Simulation summary

MnP-type PdSi (Pnma), (011) surface, sites: 1 by RPA, on RPBE's structures => hydrogen adsorption energy in the random phase approximation -0.58 eV, CO adsorption energy E_ads calculated within the random-phase approximation (RPA) -0.15 eV, E_ads(H) − E_ads(CO) (RPA) -0.43 eV
orthorhombic Pt2AlSi (#31), (101)-oriented surface, sites: 2 by RPA, on RPBE's structures => hydrogen adsorption energy in the random phase approximation -0.63 eV, CO adsorption energy E_ads calculated within the random-phase approximation (RPA) -0.46 eV, E_ads(H) − E_ads(CO) (RPA) -0.17 eV
tetragonal Cu2PtSiSe4 (#121), (101)-oriented surface, sites: 1 by RPA, on RPBE's structures => hydrogen adsorption energy in the random phase approximation -0.51 eV
hematite (iron(III) oxide), (01-12)-oriented surface, sites: 1 by RPA, on RPBE's structures => hydrogen adsorption energy in the random phase approximation -0.69 eV
RuO2 (P42/mnm), (110) surface, sites: 1 by RPA, on RPBE's structures => hydrogen adsorption energy in the random phase approximation -1.22 eV
orthorhombic Ni3GaGe2Si3 (#44), (101)-oriented surface, sites: 2 by RPA, on RPBE's structures => hydrogen adsorption energy in the random phase approximation -0.06 eV, CO adsorption energy E_ads calculated within the random-phase approximation (RPA) 0.09 eV, E_ads(H) − E_ads(CO) (RPA) -0.15 eV
IrGa2 (Fm-3m), (111) surface, sites: 1 by RPA, on RPBE's structures => hydrogen adsorption energy in the random phase approximation -0.19 eV
tetragonal ordered Mg0.8Cd0.2O (#87), (001)-oriented surface, sites: 1 by the study of adsorption in the RPA (on RPBE's orbitals and r²SCAN's structures) => hydrogen adsorption energy in the random phase approximation 1.15 eV
orthorhombic Nb7O8 (#65), (010)-oriented surface, sites: 1 by RPA, on RPBE's structures => hydrogen adsorption energy in the random phase approximation 0.43 eV
monoclinic Pd2ZnSi (#4), (100)-oriented surface, sites: 1 by RPA, on RPBE's structures => hydrogen adsorption energy in the random phase approximation 0.04 eV
tetragonal LiAu7 (#139), (001)-oriented surface, sites: 1 by RPA, on RPBE's structures => hydrogen adsorption energy in the random phase approximation 0.05 eV, oxygen adsorption energy in the random phase approximation 2.57 eV, RPA adsorption energy of H relative to that of O -2.52 eV
Nb5Rh6Sb6 (Cm), (001) surface, sites: 1 by RPA, on RPBE's structures => hydrogen adsorption energy in the random phase approximation -0.69 eV
NiIrSi2 (Pmn21), (101) surface, sites: 1 by RPA, on RPBE's structures => hydrogen adsorption energy in the random phase approximation -0.76 eV
Mn3Pt (P-4m2), (001) surface by RPA, on RPBE's structures => hydrogen adsorption energy in the random phase approximation -0.37 eV
orthorhombic IrGe2 (#64), (111)-oriented surface by RPA, on RPBE's structures => hydrogen adsorption energy in the random phase approximation -0.12 eV
orthorhombic Ni3GaSi5 (#44), (101)-oriented surface, sites: 2 by RPA, on RPBE's structures => hydrogen adsorption energy in the random phase approximation -0.01 eV, CO adsorption energy E_ads calculated within the random-phase approximation (RPA) 0.32 eV, E_ads(H) − E_ads(CO) (RPA) -0.33 eV
tetragonal Mg2FeIr2 (#139), (001)-oriented surface, sites: 1 by RPA, on RPBE's structures => hydrogen adsorption energy in the random phase approximation -0.29 eV
orthorhombic CoPdGe2 (#26), (102)-oriented surface by RPA, on RPBE's structures => hydrogen adsorption energy in the random phase approximation -0.35 eV
orthorhombic Ni3Pt5 (#65), (111)-oriented surface by RPA, on RPBE's structures => hydrogen adsorption energy in the random phase approximation -0.54 eV
cubic niobium monocarbide, (100)-oriented surface, sites: 1 by RPA, on RPBE's structures => hydrogen adsorption energy in the random phase approximation 0.54 eV
monoclinic NbRh3Ga2 (#11), (001)-oriented surface, sites: 1 by RPA, on RPBE's structures => hydrogen adsorption energy in the random phase approximation -0.14 eV
B1 zirconium nitride, (100)-oriented surface, sites: 1 by RPA, on RPBE's structures => hydrogen adsorption energy in the random phase approximation -0.08 eV
orthorhombic PdPtSi2 (#26), (110)-oriented surface by RPA, on RPBE's structures => hydrogen adsorption energy in the random phase approximation -0.67 eV, CO adsorption energy E_ads calculated within the random-phase approximation (RPA) -0.15 eV, E_ads(H) − E_ads(CO) (RPA) -0.51 eV
PdSbSe (P213), (100) surface, sites: 1 by RPA, on RPBE's structures => hydrogen adsorption energy in the random phase approximation 0.18 eV